Simulation summary

TASK gives ZrHfK<sub>2</sub>O<sub>6</sub> (Cm, No. 8) (remark: doubtful) an orientationally averaged effective hole mass (harmonic average) of 3.583 m0.
DFT (r2SCAN) gives PbGe<sub>3</sub>O<sub>8</sub> (P2, No. 3) (remark: doubtful) an orientationally averaged effective hole mass (harmonic average) of 2.429 m0.